When neutral Mg on the Zn site (14-fold site) in triclinic Cu$_{3}$MgZn$_{9}$ in P$\bar{1}$ (26-atom cell, from the pure elements) is calculated with AM05 (remark: doubtful: it includes the strain energy of another functional's geometry), the ΔE$_{f}$ is -0.04 eV.